First-principles data

bare Cu(111), surface Cu atom (bonded to 9 Cu, and to Al of the adsorbate; level with the adsorbate-free surface's top heavy atom) beside intact adsorbed AlH3(NEtMe2), coverage 1.14 per nm² by RPBE ΔSCF on r2SCAN+rVV10 geometries (remark: its lab check passed, but had no case like this; at best metastable, as a reacted form is lower) → E_B(Cu 2p3/2) (E_F = 0, calibrated to one experimental line) 932.71 eV, Cu 2p3/2 BE shift from the substrate signal -0.10 eV